Ga on Si's site at the 90° Shockley partial in Si (Fd-3m) (Burgers vector 1/6⟨112⟩, line along ⟨110⟩, glide plane (111), core structure: glide set, with the single-period reconstruction, one defect per 15.4 Å of line) was studied in HSE06 on r²SCAN geometries (remark: the same calculation in r2SCAN missed its lab check), where its dislocation binding energy of the defect with charge -1, positive if attractive equals 0.39 eV.
Gallium replacing iridium at the 60-degree (1/2)⟨110⟩ dislocation in iridium (Ir) (Fm-3m, cubic) (1/2⟨110⟩(111) slip system, dislocation line along ⟨110⟩, one defect every 8.1 Å along the dislocation) was studied in DFT-PBEsol (remark: the same calculation in r2SCAN missed its lab check in other metals), where its dislocation binding energy E_b (E_b > 0 means attraction) equals 0.59 eV.
Within r²SCAN on PBEsol geometries, substitutional Zr on the W site at the 1/2⟨111⟩ edge dislocation in tungsten (W) (Im-3m, cubic) (1/2⟨111⟩(110) slip system, dislocation line along ⟨112⟩, one defect every 7.7 Å along the dislocation) (remark: this method missed its lab check) is found to have a dislocation binding energy E_b (E_b > 0 means attraction) of 1.40 eV.
Manganese on the gallium sublattice at the As-core 30° Shockley partial dislocation in gallium(III) arsenide (GaAs) (F-43m, cubic) (Burgers vector 1/6⟨112⟩, line along ⟨110⟩, glide plane (111), core structure: glide set, with its core atoms paired along the line, one defect per 16.0 Å of line) was studied in DFT (r2SCAN) (remark: this method missed its lab check in Si), where its dislocation binding energy of the defect with charge 0, positive if attractive equals 0.65 eV.
Within dielectric-dependent r²SCAN hybrid on r²SCAN geometries, oxygen interstitial at the 90° Shockley partial in germanium (Ge) (Fd-3m, cubic) (Burgers vector 1/6⟨112⟩, line along ⟨110⟩, glide plane (111), core structure: glide set, with the double-period reconstruction, one defect per 16.1 Å of line) (remark: the same calculation in r2SCAN missed its lab check in Si; an electronic state is unsure) is found to have a dislocation binding energy of the defect with charge 0, positive if attractive of 0.98 eV.
Substitutional V on the Si site at the C core of the basal 90° Shockley partial dislocation in silicon carbide (SiC) (P63mc, hexagonal) (4H polytype, Burgers vector 1/3⟨1-100⟩, line along ⟨11-20⟩, glide plane (0001), core structure: glide set, with the double-period reconstruction, one defect per 12.3 Å of line) was studied in HSE06 on r²SCAN geometries (remark: the same calculation in r2SCAN missed its lab check in Si), where its defect–dislocation binding energy at E_F = E_V + 0.49 eV, positive for attraction equals 0.56 eV and its defect–dislocation binding energy at E_F = E_V + 2.91 eV, positive for attraction equals 0.98 eV.
Within DFT-PBEsol, hydrogen interstitial at a screw dislocation with Burgers vector b = 1/2⟨111⟩ in molybdenum (Mo) (Im-3m, cubic) (b = 1/2⟨111⟩, line direction ⟨111⟩, defect spacing of 8.1 Å along the line) (remark: the same calculation in r2SCAN missed its lab check in other metals) is found to have a dislocation binding energy E_b (E_b > 0 means attraction) of 0.50 eV.
In replacing Ga at an edge-type threading dislocation with an a-type Burgers vector in gallium(III) nitride (GaN) (P63mc, hexagonal) (Burgers vector 1/3⟨11-20⟩, line along [0001], glide plane (1-100), core structure: 5/7 ring, one defect per 10.4 Å of line) was studied in DFT (r2SCAN) (remark: this method missed its lab check in Si; the core itself may hold these carriers), where its defect–dislocation binding energy at E_F = E_V + 1.14 eV, positive for attraction equals 0.97 eV and its defect–dislocation binding energy at E_F = E_V + 1.99 eV, positive for attraction equals 1.10 eV.